Crystal & Space group & System & Theory & Remark & Result \\
\hline
an As vacancy near the interface of pseudomorphic Al0.25Ga0.75As on GaAs(001) & - & 5.0 Å into the Al0.25Ga0.75As from interface 1, at a site bonded to 1 Al + 3 Ga & HISS & one site in one model; a metastable level in HSE06; the same calculation in HSE06 missed its lab check & (+3/+2) charge transition level above the VBM of GaAs 0.21 eV \\
Al on Zr's site near the interface of amorphous ZrO2 on amorphous Al2O3 & - & 2.7 Å into the amorphous ZrO2 from interface 1, at a site bonded to 8 O, Fermi level at the VBM of amorphous ZrO2, against fcc Al and hcp Zr & r²SCAN & one site in one model; not checked against measurements & E$_{f}$ (q = 0) 4.43 eV \\
gallium nitride & - & vacancy–oxygen defect pair (V$_\text{Ga}$–O$_\text{N}$), spin-polarized, total moment 1 μB at charge state +1 and 2 μB at charge state 0 & r²SCAN & the spin is unsure; may be a broken-symmetry spin state; such values missed their lab check & E$_{rel}$ (q = +1, from the q = 0 geometry) 0.34 eV; S (q = +1, from the q = 0 geometry) 7.9; effective vibrational energy ħΩ of the charge +1 state along the +1/0 configuration coordinate 31 meV; E$_{rel}$ (q = 0, from the q = +1 geometry) 0.35 eV; S (q = 0, from the q = +1 geometry) 8.2; effective vibrational energy ħΩ of the charge 0 state along the +1/0 configuration coordinate 31 meV \\
HfZrO4 & Pc & Al on Zr's site next to La on Zr's site, an ordered alloy, in its lowest form at each charge & r²SCAN & not checked against measurements & charge-state -2 relaxation volume, Fermi level pinned to the valence band edge 9.0 Å³; relaxation volume in charge state -2 with the Fermi level at the conduction band minimum 4.8 Å³; change in formation energy per unit tensile biaxial strain in the (001) plane for charge state -2 with the Fermi level at the valence band maximum -132 meV/%; strain sensitivity of the charged-state formation energy at the VBM, q = -2, uniaxial tensile stress along [100], signed per unit tensile strain 6 meV/% \\
alpha-quartz SiO2 & P3221 & F on O's site next to Mg on Si's site, net spin 0 μB at charge +1 and 1 μB at charge 0 & r²SCAN & it has rearranged away from the named sites; the spin is unsure; one vibration describes it poorly; one charge would lose its carrier to a band; such values missed their lab check & effective vibrational energy ħΩ of the charge +1 state along the +1/0 configuration coordinate 48 meV; S (q = 0, from the q = +1 geometry) 180; effective vibrational energy ħΩ of the charge 0 state along the +1/0 configuration coordinate 29 meV; PL band width W(0 K) for electron capture by the +1 state 0.94 eV \\
Y/P co-substituted Pca2₁ HfO$_{2}$ (Y on 6.25% of cation sites, P on 6.25% of cation sites) & - & stress-free, single Hf$_{28}$Y$_{2}$P$_{2}$O$_{64}$ special quasirandom structure, collective polarization reversal through the nonpolar tetragonal intermediate & HSE06 on r2SCAN+rVV10 geometries & not checked against measurements; the path passes a structure below both polar states; the tetragonal structure is distorted & switching barrier E$_{b}$ 49.3 meV per formula unit \\
Ge–O bond hydrolysis of GeH$_{3}$-OH in water & - & +3 explicit H2O, pure H2O, associative & ωB97M-V/SMD//B3LYP-D4 & this method missed its lab check & relative electronic energy of the pre-reactive complex (separated reactants set to zero) -22.8 kJ/mol; relative electronic energy of TS1 (Ge–O formation and 2 H transfers, separated reactants taken as zero) 67.3 kJ/mol; electronic energy of INT (adduct) relative to infinitely separated reactants 66.8 kJ/mol; second-transition-state electronic energy ΔE measured from the isolated reactants (Ge–O bond scission accompanied by 2 H transfers) 64.8 kJ/mol; E$_{el}$(product complex) − E$_{el}$(separated reactants) -22.8 kJ/mol \\
reactant complex of the gas-phase abstraction Ru(cod)(CO)3 + O → Ru(cyclo[CH2CH2CHCHCH2CHCHCH])(CO)3 + OH & - & triplet; cod: 1,5-cyclooctadiene & ωB97M-V//ωB97X-D3(BJ) & not checked against measurements & H$_{rel}$ (298 K, separated reactants as zero) -113.5 kJ/mol \\
the aqueous cleavage of the Si-Si bond of SiF-Si at a corner of a ten-atom cage cut from silicon and capped with H, as on a (111) face (a cluster model of silicon) by OH⁻ with N(CH3)4⁺ & - & 3 further explicit waters, etchant at 1 mol/L, its parts already together, associative path & PBE0-D3(BJ)/SMD//B3LYP-D4 & this method missed its lab check & ΔG of the reactant complex vs. separated reactants (25 °C) 23.9 kJ/mol; Gibbs energy of activation Δ‡G for TS1 measured from the isolated reactants (formation of the Si-O bond, 25 °C) 44.3 kJ/mol; Gibbs free energy change for forming the intermediate adduct from the separated reactants at 25 °C -17.7 kJ/mol; free energy of the second transition state (Si–Si bond breaking with hydrogen transfer) with respect to the isolated reactants at 25 °C 11.5 kJ/mol; Gibbs free energy change from the separated reactants to the product complex at 25 °C -73.3 kJ/mol \\
α-alumina & R-3c & silicon–hafnium defect pair (Si$_\text{Al}$–Hf$_\text{Al}$), charge -1, spin 1/2, about C3 symmetry, nucleus: O with 3 Al at 1.85 to 1.95 Å and 1 Si at 1.87 Å, 1.87 Å from the atom with the most spin, mean of 3 alike & HSE06 & this charge is never the stable one & ¹⁷O isotropic hyperfine coupling constant -92.7 MHz; anisotropic part b of the ¹⁷O hyperfine interaction (A∥ = a$_{iso}$ + 2b) -12.6 MHz; C$_{Q}$(¹⁷O) 2.01 MHz; EFG asymmetry parameter η 0.54; Voronoi spin population of the atom 0.087 electrons; s-projected spin magnetization within the atom's PAW sphere 0.010 electrons \\
the aqueous oxidation of the Ge-Ge bond of GeH2(GeH3)-GeH3 (a cluster model of germanium) by peracetic acid & - & 3 further explicit waters, etchant at 1 mol/L, one-step oxidation & PBE0-D3(BJ)/SMD//B3LYP-D4 & this method missed its lab check & Gibbs free energy of activation from the separated reactants, 2 × Ge–O formed, Ge–Ge and O–O broken, H transferred, T = 25 °C 124.6 kJ/mol \\
Si(100)-(2×1):H surface (one H per dimer atom) after substitution of I for H at 5.1 sites/nm² & - & recoil ejection of I from the surface, iodine at the very top of the slab, attached through 1 I–Si bond, recoiling perpendicularly outward, 0 K, 1.18 nm² cell & RPBE on r2SCAN geometries & the same calculation in r2SCAN missed its lab check on differences between elements' cohesive energies & energy to remove a neutral I atom to infinity without relaxation 2.48 eV \\